{"formula": "Si(100)-(2×1), with one H on each dimer atom", "case": "etch step (*Si)2(*SiH)SiF + F(g) → (*Si)2SiF2 + *SiH• (F• breaking the Si-Si dimer bond), 1.18 nm² cell", "xc": "HSE06-D3(BJ)//r²SCAN+rVV10", "remark": "not checked against measurements", "reaction energy from the separated reactants to the product [eV]": -3.83}
{"formula": "the reaction NH3* → NH2* + H* on Ru(0001)", "xc": "rev-vdW-DF2", "remark": "not checked against measurements", "reaction energy for separately adsorbed reactants and products [eV]": -0.18}
{"formula": "S substituting for Sc at the coincidence interface of Al3Sc(111) with two sheets of graphene", "case": "substituting on the most open Sc site, one solute atom per 0.87 nm², matched at 3:16 surface cells, rotated by 30°, graphene strained by 1.8% and 1.8%", "xc": "r²SCAN+rVV10", "remark": "not checked against measurements; an idealized interface, with no sites tried inside the graphene; the solute relaxes over 1 Å off that site", "bulk-to-segregation-site energy difference for the solute, substitutional in bulk Al₃Sc as reference (negative = exothermic segregation) [eV]": -2.08}
{"formula": "α-cristobalite SiO2(101) with 4.9 single silanols per nm²", "case": "etch step (*O)3SiF + CHF3(g) → (*O)2SiF2 + *OCHF2 (CHF3 breaking the Si-O back bond), 1.63 nm² cell", "xc": "transition-state theory on HSE06-D3(BJ)//r²SCAN+rVV10 with a CCSD(T) cluster correction", "remark": "r2SCAN+rVV10 missed its lab check on barriers", "common logarithm of the rate in s⁻¹ per empty site for crossing the barrier from the gas at 1 Torr and 25 °C": -47.4, "common logarithm of the rate in s⁻¹ per empty site for crossing the barrier from the gas at 1 Torr and 250 °C": -26.3, "common logarithm of the rate in s⁻¹ per empty site for crossing the barrier from the gas at 1 Torr and 600 °C": -14.9, "log base 10 of the per-second reaction rate constant of the adsorbed species at 25 °C": -41.2, "log base 10 of the per-second reaction rate constant of the adsorbed species at 250 °C": -18.4, "log base 10 of the per-second reaction rate constant of the adsorbed species at 600 °C": -6.2}
{"formula": "single W atom adsorbed on Ta(110) at a biaxial strain of −1.5%", "xc": "r²SCAN+rVV10", "shortest adatom–Ta bond length at the saddle point of the hop with the lowest activation energy [Å]": 2.43, "Δz from the clean surface's topmost atom, at the saddle point of the hop with the lowest activation energy [Å]": 1.81, "Bader partial charge at the lowest-barrier hop's transition state [e]": -0.56, "Hirshfeld spin moment (absolute value) of the diffusing adatom at the top of the lowest hopping barrier [Bohr magnetons]": 0.22}
{"formula": "loss of Cl⁻ from SnCl(OH)₃ on gas-phase electron attachment to leave neutral Sn(OH)₃", "xc": "B2GP-PLYP-D3(BJ)//ωB97X-D3(BJ)", "remark": "not checked against measurements", "thermodynamic threshold (T = 0 K) [eV]": 0.17}
{"formula": "imidazole adsorbed on diamond(100)-(2×1), with one H on each dimer atom", "case": "molecular adsorption, coverage 0.99 nm⁻²", "xc": "RPBE-D3//r²SCAN+rVV10", "remark": "not checked against measurements", "E_ads (negative for stable adsorption) [eV]": -0.33}
{"formula": "the gas-phase dissociative ionization e⁻ + Zn(SiCl3)Cl → ZnCl⁺ + SiCl3 + 2 e⁻", "xc": "PBE0-D3(BJ)//ωB97X-D3(BJ)", "remark": "not checked against measurements", "thermodynamic threshold (T = 0 K) [eV]": 11.92}